Computed values

## orthorhombic zirconium pentatelluride in Cmcm, atomically thin sheet, 2 layers
PBE+D3(BJ) results
average nearest-neighbor distance: 2.892 Å
thickness d from the bottommost to the topmost atom: 12.43 Å
average spacing between neighboring layers: 7.159 Å